compound & case & method & lowest Wiberg bond order from Zn to the ligand's O & highest Wiberg bond order from Zn to the ligand's O & min. Zn–O(aqua) Wiberg bond order (WBO) & largest Wiberg index between zinc and any aqua ligand \\
\hline
[Zn(NO$_{2}$)(H$_{2}$O)$_{4}$]⁺ in aqueous solution & distorted octahedral, singlet, ligand bound by 2 O; ligand, in any protonation state: nitrite & ωB97M-V/SMD//B3LYP-D4 with no outer waters & 0.12 & 0.14 & 0.10 & 0.11 \\